(112̄0) Na₂TaNbO₆ surface (R3̄), 11.1 Å thick layer | GGA-PBE | IP 6.39 eV
(112̄0) CdZn₂S₂Se surface (P3m1), 3.9 Å thick layer | HSE06@PBE | CBM depth below vacuum 3.30 eV
(001) ZrS surface (P4/nmm), 21.4 Å thick layer | GGA-PBEsol | computed VBM–CBM gap 0.00 eV; vs measured: bulk ZrS (NaCl type, Fm-3m): band gap 0 eV (a metal, no gap)
Si₂CGe (R3m), neutral missing Ge atom (v_Ge), 28-atom supercell, elemental reference states | LDA (remark: doubtful: it includes the strain energy of another functional's geometry) | formation enthalpy -0.27 eV